Simulation summary

Formula	Space group	Case	Functional	Theoretical Eg [eV]
Cs2CoS2F	P-3m1	+0.75% uniaxial strain along [0001]	PBEsol+DMFT	0.68